Simulation summary

Ni$_2$InAs in Pbcm was studied in DFT (r2SCAN), where its mean Bader basin volume (Ni) equals 12.7 Å³, its mean Bader basin volume (In) equals 18.7 Å³ and its mean Bader basin volume (As) equals 17.4 Å³.
Rb$_2$NiIO$_6$ in C2/m was studied in DFT (r2SCAN), where its mean Bader basin volume (Rb) equals 26.3 Å³, its mean Bader basin volume (Ni) equals 8.3 Å³, its mean Bader basin volume (I) equals 8.8 Å³ and its mean Bader basin volume (O) equals 16.1 Å³.
Within DFT (r2SCAN), PdCuAuAl in F-43m is found to have a mean Bader basin volume (Pd) of 18.4 Å³, a mean Bader basin volume (Cu) of 11.0 Å³, a mean Bader basin volume (Au) of 21.5 Å³ and a mean Bader basin volume (Al) of 6.3 Å³.
Within DFT (r2SCAN), Ca2Ni4GaAs3 in P-4m2 is found to have a mean Bader basin volume (Ca) of 12.8 Å³, a mean Bader basin volume (Ni) of 14.2 Å³, a mean Bader basin volume (Ga) of 15.5 Å³ and a mean Bader basin volume (As) of 20.5 Å³.
La$_2$CuN in Cmcm was studied in DFT (r2SCAN), where its mean Bader basin volume (La) equals 23.4 Å³, its mean Bader basin volume (Cu) equals 21.8 Å³ and its mean Bader basin volume (N) equals 17.0 Å³.
Within r²SCAN+rVV10, CsRbK$_2$OCl$_2$ in I4mm is found to have a mean Bader basin volume (Cs) of 39.7 Å³, a mean Bader basin volume (Rb) of 31.0 Å³, a mean Bader basin volume (K) of 20.4 Å³, a mean Bader basin volume (O) of 18.7 Å³ and a mean Bader basin volume (Cl) of 40.0 Å³.
Within DFT (r2SCAN), Mo3AuN in Pm-3m is found to have a mean Bader basin volume (Mo) of 13.7 Å³, a mean Bader basin volume (Au) of 20.2 Å³ and a mean Bader basin volume (N) of 8.1 Å³.
Within r²SCAN+rVV10, RbAuSe in Cmcm is found to have a mean Bader basin volume (Rb) of 27.6 Å³, a mean Bader basin volume (Au) of 32.2 Å³ and a mean Bader basin volume (Se) of 34.0 Å³.
Within DFT (r2SCAN), NaDyPd$_6$O$_8$ in Pm$\bar{3}$ is found to have a mean Bader basin volume (Na) of 7.9 Å³, a mean Bader basin volume (Dy) of 12.4 Å³, a mean Bader basin volume (Pd) of 14.5 Å³ and a mean Bader basin volume (O) of 10.3 Å³.
BiGeTe$_3$ in C2/m was studied in r²SCAN+rVV10, where its mean Bader basin volume (Bi) equals 26.7 Å³, its mean Bader basin volume (Ge) equals 21.5 Å³ and its mean Bader basin volume (Te) equals 37.5 Å³.
Within DFT (r2SCAN), Y4CoZn in C2/c is found to have a mean Bader basin volume (Y) of 21.9 Å³, a mean Bader basin volume (Co) of 28.8 Å³ and a mean Bader basin volume (Zn) of 38.3 Å³.
CsAg$_2$Hg$_2$F$_7$ in I4/mmm was studied in DFT (r2SCAN), where its mean Bader basin volume (Cs) equals 34.9 Å³, its mean Bader basin volume (Ag) equals 18.8 Å³, its mean Bader basin volume (Hg) equals 18.0 Å³ and its mean Bader basin volume (F) equals 14.8 Å³.
Within DFT (r2SCAN), Pd$_2$Au$_2$Zn$_5$ in P$\bar{1}$ is found to have a mean Bader basin volume (Pd) of 17.2 Å³, a mean Bader basin volume (Au) of 19.6 Å³ and a mean Bader basin volume (Zn) of 12.1 Å³.
Sc$_5$Bi$_2$As$_2$ in Cmce was studied in DFT (r2SCAN), where its mean Bader basin volume (Sc) equals 12.6 Å³, its mean Bader basin volume (Bi) equals 41.3 Å³ and its mean Bader basin volume (As) equals 29.7 Å³.
Within DFT (r2SCAN), Y2Ru2Sn2C in C2/m is found to have a mean Bader basin volume (Y) of 16.2 Å³, a mean Bader basin volume (Ru) of 20.6 Å³, a mean Bader basin volume (Sn) of 26.8 Å³ and a mean Bader basin volume (C) of 13.0 Å³.
Within DFT (r2SCAN), La2Rh2Ir5 in R-3m is found to have a mean Bader basin volume (La) of 19.1 Å³, a mean Bader basin volume (Rh) of 15.5 Å³ and a mean Bader basin volume (Ir) of 18.8 Å³.
Within r²SCAN+rVV10, La9Sb5O5 in P4/n is found to have a mean Bader basin volume (La) of 22.8 Å³, a mean Bader basin volume (Sb) of 46.2 Å³ and a mean Bader basin volume (O) of 14.4 Å³.
Ta$_6$Cr$_7$ in R$\bar{3}$m was studied in DFT (r2SCAN), where its mean Bader basin volume (Ta) equals 16.2 Å³ and its mean Bader basin volume (Cr) equals 13.1 Å³.
Zr5RuRh4 in P4/mmm was studied in DFT (r2SCAN), where its mean Bader basin volume (Zr) equals 13.5 Å³, its mean Bader basin volume (Ru) equals 21.8 Å³ and its mean Bader basin volume (Rh) equals 21.7 Å³.
Ni2HfGa in Fm-3m was studied in DFT (r2SCAN), where its mean Bader basin volume (Ni) equals 14.0 Å³, its mean Bader basin volume (Hf) equals 12.7 Å³ and its mean Bader basin volume (Ga) equals 14.1 Å³.
ScAu$_5$Zn$_4$ in P4/mmm was studied in DFT (r2SCAN), where its mean Bader basin volume (Sc) equals 10.6 Å³, its mean Bader basin volume (Au) equals 21.3 Å³ and its mean Bader basin volume (Zn) equals 11.5 Å³.
Sr3Ce2UP6 in C2/m was studied in r²SCAN+rVV10, where its mean Bader basin volume (Sr) equals 19.4 Å³, its mean Bader basin volume (Ce) equals 20.5 Å³, its mean Bader basin volume (U) equals 20.4 Å³ and its mean Bader basin volume (P) equals 32.9 Å³.
Ca$_3$Pd$_2$Au$_7$ in R$\bar{3}$m was studied in DFT (r2SCAN), where its mean Bader basin volume (Ca) equals 14.3 Å³, its mean Bader basin volume (Pd) equals 19.5 Å³ and its mean Bader basin volume (Au) equals 23.1 Å³.
Within DFT (r2SCAN), LaMgZn$_4$ in P6/mmm is found to have a mean Bader basin volume (La) of 24.6 Å³, a mean Bader basin volume (Mg) of 6.4 Å³ and a mean Bader basin volume (Zn) of 22.0 Å³.